Computed values

clean Ge(001)-(2×1), reaction C2H4(g) → C2H4* (addition to dangling bonds; one C atom bonds to each site) at neighbouring atoms of two dimers in one row (bare Ge and bare Ge), A = 2.56 nm² per surface cell | r2SCAN+rVV10 | distance between C and Ge at the transition state, the shorter of two bonds the reaction forms: 2.26 Å | distance between C and Ge at the transition state, the longer of two bonds the reaction forms: 2.96 Å | lower bound on the imaginary mode frequency at the first-order saddle point: 110 cm-1